Relaxed structures from a DFT study of a C dangling bond (backed by three Si) near the interface of SiO2 on the polar faces of 4H-SiC

They can include metastable forms and reference structures, such as a clean host or a free molecule. Learned potentials proposed many of the starting structures, and made any amorphous part.

A reaction's end (C91H8O63Si120, charge -1, net moment 1 μB), relaxed in r2SCAN:
282
Lattice="11.0972 0 0 -0.4268 11.089 0 -0.8096 0.6209 25.9901" pbc="T T T"
C 4.062 4.648 0.498
C 4.938 1.645 0.636
C 1.018 5.525 0.622
C 3.199 7.671 0.623
C 10.844 0.114 0.744
C 7.961 1.046 0.749
C 1.937 2.33 0.705
C 6.158 6.872 0.699
C 8.274 9.037 0.702
C 9.961 3.063 0.757
C 7.032 3.902 0.78
C 9.187 6.082 0.809
C 0.182 8.353 0.799
C 5.314 9.834 0.785
C 2.327 10.566 0.752
Si 2.81 5.911 1.136
Si 3.571 2.882 1.193
Si 6.592 2.181 1.346
Si 5.734 5.133 1.291
Si 7.851 7.333 1.347
Si 4.891 8.111 1.33
Si 1.905 8.849 1.337
Si 7.037 10.337 1.271
Si 1.466 0.702 1.361
Si 8.74 4.329 1.384
H 0.905 4.712 1.362
Si -0.243 6.673 1.414
Si 9.977 9.535 1.374
Si 4.032 11.06 1.35
Si 9.658 1.366 1.506
Si 0.538 3.04 1.496
C 2.748 5.844 3.1
C 6.588 2.155 3.237
C 3.626 2.899 3.163
C 5.727 5.114 3.195
C 7.873 7.32 3.233
C 4.878 8.075 3.217
C 1.907 8.801 3.229
C 7.029 10.308 3.195
C 4.037 11.039 3.237
C 1.477 0.63 3.279
C 9.574 1.377 3.348
C 0.606 3.598 3.292
C 8.732 4.356 3.26
C -0.221 6.576 3.269
C 9.996 9.524 3.262
Si 3.177 1.176 3.847
Si 5.301 3.386 3.836
Si 2.338 4.115 3.796
Si 7.435 5.593 3.848
Si 4.444 6.34 3.811
Si 1.499 7.069 3.833
Si 6.589 8.572 3.833
Si 6.168 0.432 3.854
Si 0.204 1.861 3.894
Si 8.291 2.627 3.888
Si 10.444 4.84 3.875
Si 9.58 7.807 3.88
Si 3.604 9.313 3.856
Si 0.623 10.02 3.883
Si 8.716 10.749 3.902
C 5.314 3.381 5.747
C 2.341 4.123 5.726
C 7.439 5.595 5.746
C 4.449 6.341 5.724
C 1.492 7.068 5.74
C 6.587 8.562 5.738
C 6.169 0.416 5.755
C 3.183 1.17 5.763
C 0.196 1.883 5.796
C 8.295 2.632 5.775
C 10.439 4.849 5.764
C 9.583 7.802 5.769
C 3.605 9.303 5.759
C 0.618 10.017 5.785
C 8.721 10.747 5.788
Si 1.478 0.663 6.397
Si 9.579 1.392 6.383
Si 6.584 2.138 6.375
Si 3.61 2.891 6.377
Si 0.636 3.618 6.364
Si 8.727 4.36 6.368
Si 5.727 5.109 6.355
Si 2.758 5.837 6.372
Si -0.218 6.573 6.364
Si 7.863 7.325 6.359
Si 4.88 8.065 6.365
Si 1.905 8.792 6.385
Si 10.009 9.526 6.399
Si 7.012 10.276 6.394
Si 4.034 11.027 6.385
C 5.725 5.112 8.247
C -0.214 6.581 8.248
C 7.861 7.332 8.242
C 1.478 0.667 8.297
C 9.574 1.39 8.264
C 6.58 2.126 8.265
C 3.611 2.886 8.287
C 0.642 3.626 8.256
C 8.73 4.358 8.254
C 2.757 5.84 8.28
C 4.885 8.063 8.268
C 1.907 8.793 8.284
C 10.009 9.533 8.29
C 7.011 10.278 8.293
C 4.033 11.019 8.291
Si 6.991 3.858 8.839
Si 9.162 6.114 8.829
Si 7.872 0.917 8.917
Si 4.88 1.652 8.938
Si 1.907 2.4 8.921
Si 10.038 3.106 8.85
Si 4.032 4.607 8.916
Si 1.051 5.344 8.907
Si 6.163 6.831 8.889
Si 3.187 7.563 8.916
Si 0.197 8.299 8.903
Si 8.294 9.045 8.906
Si 5.306 9.783 8.922
Si 2.33 10.521 8.916
Si -0.665 11.265 8.909
C 10.05 3.096 10.718
C 6.983 3.849 10.695
C 9.161 6.12 10.683
C 7.876 0.922 10.834
C 1.906 2.409 10.836
C 4.036 4.609 10.83
C 1.05 5.343 10.825
C 6.165 6.83 10.793
C 3.191 7.567 10.829
C 0.192 8.295 10.8
C 8.294 9.045 10.807
C 5.308 9.783 10.833
C 2.326 10.523 10.811
C -0.67 11.274 10.808
C 4.878 1.65 10.874
Si 8.731 4.355 11.11
Si 1.471 0.675 11.416
Si 5.769 5.093 11.396
Si -0.259 6.561 11.404
Si 7.88 7.3 11.397
Si 1.895 8.799 11.426
Si 10.012 9.543 11.405
Si 7.018 10.279 11.448
Si 9.586 1.426 11.457
Si 6.603 2.164 11.456
Si 3.599 2.901 11.503
Si 0.602 3.621 11.461
Si 2.762 5.843 11.46
Si 4.9 8.06 11.469
Si 4.02 10.998 11.484
C 8.737 4.339 12.837
C 1.475 0.677 13.277
C 5.813 5.08 13.281
C -0.287 6.534 13.311
C 7.899 7.271 13.298
C 1.877 8.796 13.306
C 10.015 9.559 13.279
C 7.019 10.28 13.341
C 9.583 1.453 13.443
C 6.618 2.176 13.395
C 0.564 3.626 13.421
C 2.781 5.859 13.371
C 4.917 8.055 13.418
C 4.018 10.98 13.411
C 3.581 2.921 13.473
Si 7.634 5.438 13.811
Si 8.354 2.879 13.894
Si 10.193 4.793 13.864
Si 4.552 6.299 13.933
Si 1.419 7.073 13.908
Si 9.594 7.815 13.862
Si 0.616 10.046 13.898
Si 8.727 10.778 13.942
Si 6.167 0.428 13.974
Si 3.162 1.147 13.973
Si 0.225 1.874 14.004
Si 5.346 3.412 13.973
Si 6.66 8.527 13.976
Si 3.555 9.217 14.043
Si 2.246 4.195 14.053
C 8.717 4.407 15.163
H 1.259 7.147 15.356
O 9.536 7.949 15.496
O 0.67 10.213 15.548
O 6.054 0.432 15.592
O 2.958 1.027 15.607
O 5.509 3.624 15.608
O 4.789 6.164 15.566
O 6.986 8.567 15.613
O 8.732 10.523 15.577
O 0.431 1.662 15.668
O 1.995 4.481 15.673
O 3.327 8.946 15.664
Si 8.484 9.012 16.146
Si 1.532 0.546 16.236
H 8.696 4.448 16.249
Si 5.186 4.915 16.532
H 10.395 1.757 17.093
Si 2.399 5.133 17.109
O 2.445 6.75 17.108
Si 3.082 8.247 17.123
Si 6.218 0.75 17.153
O 7.444 1.788 17.317
O 3.881 4.57 17.423
O 4.88 1.459 17.75
O 6.276 5.285 17.661
O 8.753 8.966 17.714
O 4.547 8.178 17.793
O 1.226 11.504 17.837
O 6.077 10.409 17.875
O 10.011 1.531 17.952
O 2.096 9.107 18.078
O 1.499 4.583 18.335
Si 8.602 2.153 18.389
O 8.719 3.776 18.518
Si 5.577 9.07 18.648
O 8.946 6.486 18.696
Si 8.392 7.993 18.95
Si 1.48 10.327 18.953
O 6.78 8.072 19.058
Si 4.555 2.217 19.151
O 2.994 2.608 19.284
Si 5.886 5.04 19.258
O 5.495 3.483 19.412
Si 8.705 5.08 19.484
Si 1.883 3.709 19.663
H 4.834 5.933 19.731
O 0.066 10.012 19.655
O 8.154 1.445 19.773
O 4.843 9.555 19.987
O 7.231 5.234 20.139
O 0.528 2.999 20.196
O 2.505 10.676 20.179
O 4.971 1.163 20.293
O 9.053 8.587 20.284
O 9.811 4.879 20.634
Si 4.058 10.769 20.688
Si -1 9.693 20.832
O 2.435 4.662 20.879
Si 8.667 1.168 21.28
Si -0.514 3.61 21.296
O 9.258 10.992 21.304
O 9.515 2.487 21.705
O 1.055 6.709 21.757
O -0.225 9.027 22.085
O 7.349 0.93 22.201
Si 1.655 5.257 22.184
O 4.526 10.671 22.231
O 0.411 4.228 22.49
Si 0.204 7.64 22.777
Si 5.626 11.536 23.079
O 9.977 6.795 23.214
O 2.539 5.523 23.505
O 5.234 1.6 23.814
O 8.854 4.455 24.087
O 1.154 7.914 24.062
O 4.127 3.717 24.216
O 2.656 1.574 24.312
O 9.705 2.008 24.277
O 5.074 6.01 24.306
O 3.944 8.213 24.262
O 6.678 8.257 24.278
O 2.364 10.136 24.316
O 8.714 10.364 24.318
O 6.165 10.662 24.308
O -0.002 11.256 24.319
Si 9.591 5.872 24.483
Si 3.678 5.182 24.616
Si 4.077 2.219 24.745
Si 5.319 7.528 24.822
Si 2.451 8.595 24.767
Si 7.322 9.679 24.839
Si 1.494 11.358 24.903
Si 9.631 11.63 24.884
Si 8.779 3.109 25.037
O 7.419 2.143 25.333
O -0.103 5.666 25.317
O 8.544 6.769 25.347
H 6.251 4.504 25.676
H -0.648 8.922 25.694
H 4.47 10.461 25.682

A reaction's end (C91H8O63Si120, charge -1, net moment 1 μB), relaxed in r2SCAN:
282
Lattice="11.0972 0 0 -0.4268 11.089 0 -0.8096 0.6209 25.9901" pbc="T T T"
C 4.061 4.638 0.495
C 4.933 1.637 0.637
C 3.171 7.631 0.621
C 7.961 1.048 0.732
C 0.974 5.304 0.724
C 6.16 6.865 0.693
C 8.277 9.031 0.695
C 10.851 0.113 0.754
C 1.889 2.386 0.75
C 10.013 3.057 0.774
C 7.031 3.895 0.771
C 9.183 6.069 0.807
C 0.184 8.292 0.796
C 5.304 9.819 0.777
C 2.317 10.566 0.751
Si 3.629 2.901 1.229
Si 2.759 5.857 1.168
Si 6.592 2.181 1.345
Si 5.734 5.132 1.293
Si 7.854 7.325 1.348
Si 4.879 8.087 1.332
Si 1.895 8.823 1.337
Si 7.034 10.324 1.271
Si 1.457 0.668 1.376
Si 0.606 3.577 1.38
Si 8.737 4.32 1.381
Si -0.226 6.589 1.431
Si 9.983 9.503 1.373
Si 4.034 11.047 1.356
Si 9.639 1.369 1.49
C 2.752 5.842 3.12
C 6.591 2.151 3.229
C 3.617 2.898 3.159
C 5.727 5.112 3.192
C 7.875 7.318 3.23
C 4.877 8.074 3.213
C 1.905 8.804 3.225
C 7.034 10.309 3.188
C 4.035 11.038 3.235
C 1.468 0.666 3.256
C 9.6 1.39 3.325
C 0.617 3.609 3.256
C 8.735 4.355 3.255
C -0.224 6.574 3.282
C 9.999 9.523 3.255
Si 5.308 3.385 3.834
Si 2.336 4.125 3.817
Si 4.447 6.341 3.815
Si 1.496 7.068 3.846
Si 6.589 8.57 3.83
Si 6.172 0.426 3.856
Si 3.182 1.177 3.852
Si 0.208 1.894 3.908
Si 8.295 2.628 3.886
Si 10.446 4.843 3.885
Si 7.436 5.592 3.85
Si 9.581 7.804 3.882
Si 3.606 9.307 3.86
Si 0.62 10.025 3.875
Si 8.723 10.753 3.892
C 5.309 3.372 5.74
C 2.341 4.116 5.732
C 7.439 5.588 5.743
C 4.45 6.334 5.725
C 1.49 7.066 5.744
C 6.588 8.556 5.734
C 6.167 0.409 5.751
C 3.182 1.163 5.758
C 0.198 1.889 5.789
C 8.294 2.625 5.768
C 10.439 4.842 5.767
C 9.581 7.8 5.767
C 3.604 9.295 5.756
C 0.619 10.021 5.772
C 8.721 10.747 5.776
Si 1.479 0.662 6.4
Si 9.576 1.389 6.383
Si 6.584 2.131 6.376
Si 3.61 2.885 6.383
Si 0.638 3.622 6.378
Si 8.724 4.354 6.37
Si 5.727 5.104 6.358
Si 2.758 5.837 6.378
Si -0.218 6.571 6.37
Si 7.862 7.32 6.361
Si 4.882 8.06 6.368
Si 1.905 8.791 6.386
Si 10.008 9.525 6.396
Si 7.012 10.272 6.393
Si 4.034 11.018 6.387
C 5.726 5.111 8.246
C -0.214 6.582 8.25
C 7.861 7.331 8.242
C 1.478 0.669 8.294
C 9.576 1.391 8.26
C 6.58 2.126 8.263
C 3.612 2.885 8.288
C 0.643 3.627 8.26
C 8.73 4.357 8.252
C 2.758 5.84 8.281
C 4.885 8.063 8.268
C 1.906 8.795 8.282
C 10.01 9.535 8.284
C 7.014 10.278 8.288
C 4.034 11.02 8.289
Si 6.992 3.858 8.841
Si 9.161 6.113 8.832
Si 7.873 0.917 8.916
Si 4.882 1.651 8.941
Si 1.909 2.4 8.925
Si 10.038 3.107 8.854
Si 4.033 4.609 8.919
Si 1.052 5.346 8.911
Si 6.163 6.831 8.891
Si 3.188 7.565 8.917
Si 0.197 8.302 8.904
Si 8.296 9.046 8.906
Si 5.308 9.784 8.922
Si 2.33 10.523 8.917
Si -0.665 11.266 8.91
C 10.05 3.1 10.719
C 6.986 3.853 10.696
C 9.161 6.122 10.685
C 7.878 0.926 10.832
C 1.908 2.412 10.835
C 4.038 4.613 10.83
C 1.051 5.346 10.826
C 6.167 6.833 10.793
C 3.192 7.571 10.828
C 0.194 8.299 10.797
C 8.296 9.049 10.804
C 5.309 9.787 10.831
C 2.327 10.527 10.81
C -0.668 11.276 10.805
C 4.88 1.652 10.873
Si 8.732 4.358 11.117
Si 1.471 0.678 11.416
Si 5.771 5.094 11.399
Si -0.259 6.565 11.406
Si 7.882 7.303 11.398
Si 1.896 8.802 11.425
Si 10.013 9.545 11.404
Si 7.02 10.282 11.447
Si 9.589 1.429 11.459
Si 6.604 2.168 11.458
Si 3.602 2.904 11.504
Si 0.602 3.623 11.463
Si 2.764 5.846 11.46
Si 4.901 8.062 11.47
Si 4.021 11.001 11.483
C 8.737 4.339 12.844
C 1.476 0.676 13.277
C 5.813 5.08 13.284
C -0.287 6.535 13.311
C 7.899 7.272 13.299
C 1.876 8.796 13.305
C 10.015 9.56 13.278
C 7.019 10.28 13.34
C 9.583 1.454 13.442
C 6.618 2.176 13.395
C 0.564 3.626 13.421
C 2.78 5.858 13.371
C 4.917 8.054 13.418
C 4.019 10.98 13.41
C 3.581 2.92 13.472
Si 7.634 5.44 13.818
Si 8.354 2.876 13.902
Si 10.195 4.795 13.869
Si 4.551 6.298 13.932
Si 1.417 7.072 13.908
Si 9.595 7.816 13.858
Si 0.616 10.044 13.897
Si 8.728 10.78 13.941
Si 6.168 0.428 13.972
Si 3.162 1.147 13.97
Si 0.224 1.874 13.999
Si 5.345 3.411 13.97
Si 6.66 8.527 13.975
Si 3.555 9.216 14.04
Si 2.246 4.194 14.051
C 8.718 4.406 15.169
H 1.258 7.145 15.356
O 9.536 7.95 15.494
O 0.671 10.211 15.548
O 6.05 0.43 15.592
O 2.959 1.028 15.606
O 5.503 3.62 15.608
O 4.781 6.162 15.568
O 6.985 8.568 15.613
O 8.733 10.524 15.577
O 0.427 1.66 15.667
O 2.001 4.474 15.675
O 3.325 8.944 15.664
Si 8.485 9.012 16.141
Si 1.532 0.547 16.23
H 8.699 4.448 16.255
Si 5.183 4.911 16.53
H 10.389 1.742 17.087
Si 2.4 5.13 17.108
O 2.44 6.747 17.113
Si 3.078 8.243 17.118
Si 6.213 0.749 17.15
O 7.437 1.789 17.322
O 3.881 4.57 17.431
O 6.275 5.279 17.662
O 8.752 8.965 17.712
O 4.876 1.456 17.752
O 4.542 8.175 17.792
O 1.226 11.506 17.834
O 6.074 10.41 17.878
O 10.007 1.53 17.952
O 2.093 9.104 18.077
O 1.497 4.579 18.335
Si 8.599 2.154 18.385
O 8.72 3.776 18.523
Si 5.574 9.067 18.642
O 8.946 6.485 18.702
Si 8.389 7.992 18.944
Si 1.477 10.327 18.945
O 6.776 8.068 19.055
Si 4.552 2.214 19.152
O 2.99 2.6 19.29
Si 5.881 5.038 19.256
O 5.488 3.482 19.422
Si 8.7 5.079 19.487
O 0.06 10.019 19.647
Si 1.879 3.704 19.66
H 4.831 5.934 19.731
O 8.153 1.452 19.776
O 4.841 9.548 19.985
O 7.226 5.232 20.14
O 0.523 2.997 20.2
O 2.5 10.671 20.177
O 4.968 1.159 20.295
O 9.046 8.59 20.28
O 9.802 4.874 20.644
Si 4.054 10.763 20.68
Si 10.091 9.697 20.819
O 2.432 4.655 20.88
Si 8.662 1.169 21.279
Si -0.519 3.607 21.298
O 9.251 10.992 21.305
O 9.515 2.481 21.722
O 1.049 6.704 21.748
O -0.226 9.033 22.072
O 7.343 0.933 22.205
Si 1.651 5.255 22.179
O 4.52 10.664 22.227
O 0.409 4.223 22.495
Si 0.197 7.644 22.76
Si 5.619 11.527 23.073
O 9.967 6.803 23.198
O 2.533 5.519 23.505
O 5.212 1.578 23.82
O 1.15 7.922 24.041
O 8.843 4.465 24.086
O 4.107 3.706 24.21
O 9.76 2.035 24.309
O 5.079 5.998 24.299
O 3.938 8.192 24.263
O 6.675 8.255 24.268
O 2.384 10.124 24.323
O 8.706 10.383 24.32
O 6.161 10.66 24.306
O -0.002 11.245 24.324
O 2.618 1.59 24.355
Si 9.592 5.883 24.471
Si 3.68 5.181 24.609
Si 4.07 2.212 24.749
Si 5.321 7.519 24.82
Si 2.444 8.571 24.769
Si 7.317 9.675 24.836
Si 1.498 11.326 24.903
Si 9.631 11.631 24.886
Si 8.796 3.13 25.043
O 7.441 2.153 25.317
O -0.09 5.676 25.279
O 8.547 6.771 25.345
H 0.997 3.02 25.645
H 6.254 4.502 25.667
H -0.647 8.866 25.691
H 4.461 10.451 25.675

A reaction's end (C91H8O63Si120, charge -1, net moment 1 μB), relaxed in r2SCAN:
282
Lattice="11.0972 0 0 -0.4268 11.089 0 -0.8096 0.6209 25.9901" pbc="T T T"
C 4.068 4.61 0.509
C 4.938 1.615 0.638
C 3.201 7.575 0.616
C 10.798 0.096 0.737
C 7.962 1.051 0.748
C 1.898 2.42 0.702
C 0.973 5.309 0.722
C 6.172 6.845 0.699
C 8.302 9.015 0.697
C 2.476 10.418 0.724
C 9.993 3.085 0.759
C 7.028 3.887 0.784
C 9.184 6.066 0.816
C 0.203 8.284 0.801
C 5.374 9.781 0.777
Si 3.567 2.859 1.196
Si 2.761 5.816 1.161
Si 6.589 2.173 1.346
Si 0.632 3.552 1.338
Si 5.731 5.114 1.295
Si 7.862 7.317 1.35
Si 4.899 8.064 1.327
Si 1.932 8.74 1.334
Si 7.078 10.319 1.271
Si 4.13 11.01 1.344
Si 8.734 4.318 1.386
Si -0.219 6.578 1.432
Si 10.002 9.496 1.371
Si 1.081 1.074 1.498
Si 9.644 1.407 1.51
H 1.941 10.998 1.468
C 2.751 5.834 3.124
C 6.585 2.151 3.239
C 3.624 2.893 3.165
C 5.726 5.108 3.199
C 7.875 7.318 3.236
C 4.881 8.064 3.215
C 1.91 8.794 3.225
C 7.039 10.306 3.195
C 4.043 11.027 3.227
C 1.461 0.657 3.296
C 0.605 3.636 3.263
C 8.729 4.357 3.267
C -0.227 6.576 3.289
C 10.001 9.523 3.257
C 9.569 1.392 3.351
Si 3.185 1.179 3.838
Si 5.298 3.381 3.838
Si 2.33 4.114 3.808
Si 4.445 6.333 3.817
Si 1.496 7.061 3.844
Si 6.593 8.569 3.831
Si 6.175 0.428 3.855
Si 0.19 1.915 3.892
Si 8.284 2.634 3.894
Si 10.442 4.846 3.889
Si 7.434 5.592 3.851
Si 9.581 7.806 3.883
Si 3.609 9.302 3.853
Si 0.62 10.022 3.871
Si 8.724 10.756 3.897
C 5.312 3.381 5.75
C 2.34 4.123 5.736
C 4.451 6.342 5.73
C 1.491 7.07 5.748
C 6.588 8.565 5.738
C 6.169 0.417 5.755
C 3.184 1.169 5.755
C 0.192 1.904 5.794
C 8.29 2.637 5.78
C 10.434 4.854 5.777
C 7.438 5.598 5.75
C 9.581 7.809 5.772
C 3.606 9.302 5.756
C 0.62 10.024 5.775
C 8.724 10.754 5.785
Si 1.475 0.672 6.388
Si 9.578 1.4 6.383
Si 6.582 2.14 6.378
Si 3.609 2.891 6.379
Si 0.634 3.629 6.375
Si 8.723 4.364 6.375
Si 5.726 5.11 6.359
Si 2.759 5.839 6.377
Si -0.22 6.579 6.37
Si 7.862 7.328 6.361
Si 4.882 8.065 6.366
Si 1.905 8.796 6.384
Si 10.01 9.532 6.397
Si 7.015 10.278 6.393
Si 4.034 11.026 6.383
C 7.86 7.335 8.244
C 1.476 0.672 8.291
C 9.573 1.394 8.264
C 6.578 2.128 8.268
C 3.611 2.886 8.289
C 0.641 3.632 8.264
C 8.727 4.361 8.259
C 5.724 5.114 8.25
C 2.757 5.843 8.284
C -0.215 6.585 8.254
C 4.884 8.066 8.269
C 1.906 8.798 8.283
C 10.01 9.537 8.289
C 7.012 10.282 8.292
C 4.032 11.022 8.289
Si 6.99 3.86 8.842
Si 9.16 6.117 8.832
Si 7.872 0.92 8.918
Si 4.879 1.654 8.939
Si 1.906 2.403 8.923
Si 10.037 3.109 8.854
Si 4.031 4.61 8.918
Si 1.05 5.349 8.912
Si 6.162 6.833 8.891
Si 3.186 7.567 8.917
Si 0.196 8.304 8.904
Si 8.295 9.049 8.906
Si 5.306 9.786 8.922
Si 2.328 10.526 8.914
Si -0.666 11.27 8.908
C 10.048 3.098 10.721
C 6.982 3.851 10.698
C 9.159 6.123 10.686
C 7.875 0.925 10.835
C 1.905 2.412 10.837
C 4.035 4.612 10.832
C 1.049 5.346 10.829
C 6.164 6.833 10.794
C 3.19 7.57 10.829
C 0.191 8.299 10.8
C 8.293 9.048 10.807
C 5.307 9.787 10.832
C 2.324 10.527 10.809
C -0.67 11.277 10.807
C 4.877 1.653 10.875
Si 8.729 4.357 11.112
Si 1.47 0.678 11.416
Si 5.768 5.095 11.398
Si -0.26 6.565 11.406
Si 7.879 7.303 11.398
Si 1.894 8.802 11.426
Si 10.011 9.546 11.405
Si 7.018 10.282 11.448
Si 9.585 1.429 11.459
Si 6.603 2.166 11.458
Si 3.598 2.903 11.505
Si 0.602 3.624 11.463
Si 2.762 5.846 11.462
Si 4.899 8.063 11.47
Si 4.019 11 11.483
C 8.736 4.342 12.839
C 1.474 0.68 13.277
C 5.812 5.083 13.283
C -0.288 6.537 13.313
C 7.898 7.274 13.299
C 1.876 8.8 13.305
C 10.014 9.562 13.279
C 7.018 10.282 13.341
C 9.582 1.455 13.444
C 6.617 2.179 13.396
C 0.562 3.629 13.422
C 2.78 5.862 13.373
C 4.916 8.057 13.418
C 4.017 10.983 13.41
C 3.58 2.923 13.474
Si 7.633 5.441 13.813
Si 8.353 2.882 13.896
Si 10.193 4.796 13.866
Si 4.551 6.301 13.935
Si 1.418 7.076 13.909
Si 9.593 7.818 13.863
Si 0.615 10.048 13.898
Si 8.726 10.781 13.943
Si 6.165 0.43 13.974
Si 3.161 1.149 13.972
Si 0.224 1.877 14.004
Si 5.345 3.415 13.974
Si 6.659 8.53 13.977
Si 3.554 9.219 14.042
Si 2.244 4.198 14.054
C 8.716 4.41 15.165
H 1.258 7.152 15.357
O 9.535 7.952 15.496
O 0.669 10.216 15.548
O 6.05 0.432 15.592
O 2.958 1.029 15.606
O 5.508 3.626 15.609
O 4.788 6.167 15.567
O 6.984 8.569 15.613
O 8.73 10.525 15.578
O 0.431 1.664 15.668
O 1.992 4.482 15.675
O 3.326 8.947 15.663
Si 8.482 9.014 16.146
Si 1.532 0.548 16.236
H 8.695 4.45 16.251
Si 5.184 4.917 16.534
H 10.394 1.758 17.09
Si 2.397 5.134 17.112
O 2.442 6.751 17.108
Si 3.081 8.247 17.122
Si 6.216 0.749 17.153
O 7.441 1.788 17.315
O 3.879 4.571 17.423
O 6.275 5.286 17.663
O 8.751 8.965 17.714
O 4.878 1.454 17.753
O 4.546 8.177 17.79
O 1.227 11.506 17.837
O 10.008 1.53 17.947
O 6.079 10.407 17.873
O 2.097 9.109 18.076
O 1.498 4.585 18.338
Si 8.6 2.151 18.386
O 8.716 3.774 18.52
Si 5.576 9.069 18.645
O 8.944 6.483 18.697
Si 8.389 7.989 18.949
Si 1.479 10.327 18.952
O 6.777 8.069 19.056
Si 4.553 2.214 19.153
O 2.992 2.606 19.282
Si 5.884 5.038 19.26
O 5.493 3.481 19.412
Si 8.703 5.078 19.487
O 0.061 10.011 19.646
Si 1.881 3.707 19.666
H 4.831 5.93 19.733
O 8.153 1.439 19.769
O 4.84 9.554 19.983
O 7.229 5.233 20.14
O 0.524 2.997 20.194
O 2.501 10.672 20.181
O 4.966 1.162 20.297
O 9.049 8.586 20.282
O 9.808 4.875 20.637
Si 4.055 10.766 20.688
Si -1.002 9.691 20.825
O 2.435 4.653 20.885
Si 8.666 1.164 21.276
Si -0.517 3.606 21.298
O 9.259 10.99 21.302
O 9.511 2.482 21.704
O 1.044 6.692 21.754
O -0.221 9.025 22.073
O 7.347 0.923 22.196
Si 1.651 5.247 22.19
O 4.525 10.664 22.231
O 0.409 4.216 22.493
Si 0.192 7.633 22.766
Si 5.631 11.523 23.078
O 9.952 6.807 23.2
O 2.538 5.513 23.51
O 5.239 1.581 23.823
O 1.155 7.91 24.039
O 8.849 4.456 24.071
O 4.118 3.697 24.214
O 2.655 1.558 24.32
O 9.719 2.014 24.281
O 5.072 5.987 24.31
O 3.952 8.194 24.261
O 6.679 8.244 24.274
O 2.372 10.107 24.339
O 8.721 10.361 24.313
O 6.179 10.65 24.303
O 0 11.245 24.349
Si 9.582 5.878 24.474
Si 3.674 5.162 24.623
Si 4.08 2.201 24.747
Si 5.327 7.505 24.822
Si 2.453 8.554 24.764
Si 7.333 9.662 24.835
Si 1.501 11.338 24.901
Si 9.626 11.631 24.882
Si 8.793 3.124 25.04
O 7.435 2.146 25.335
O -0.098 5.73 25.277
O 8.516 6.744 25.352
H 6.25 4.494 25.68
H -0.633 8.855 25.696
H 4.518 10.42 25.676
